r2SCAN run on Na4IrO4 in I4/m finished: one-dimensional r.m.s. amplitude of vibration of sodium atoms at 298 K = 0.110 Å, one-dimensional r.m.s. amplitude of vibration of iridium atoms at 298 K = 0.080 Å, one-dimensional r.m.s. amplitude of vibration of oxygen atoms at 298 K = 0.099 Å
r2SCAN+rVV10 run on I-Cu2MoS4 in I-42m finished: maximum phonon frequency = 469 cm^-1, highest long-wavelength LO phonon frequency ωLO = 469 cm^-1, phonon band centre = 232 cm^-1, Debye temperature from the first moment of the phonon density of states = 444 K, largest phonon DOS gap = 139 cm^-1, zero-point vibrational energy = 43.1 meV per atom
r2SCAN run on ScFeGe in P-62m finished: pressure derivative of the highest mode frequency = 3.4 cm-1/GPa, mode Grüneisen parameter of the highest-frequency phonon = 1.28, minimum mode Grüneisen parameter for frequencies at or above 50 cm-1 = 1.0, B = 110 GPa
r2SCAN and r2SCAN+rVV10 run on W3MoTe2Se6 in P-6m2 finished: high-frequency dielectric constant = 13.0, ionic dielectric constant = 0.42, refractive index n = 3.61, n_max − n_min = 1.401, sub-bandgap reflectance = 0.320, high-frequency polarizability α∞ = 50.0 Å³ per formula unit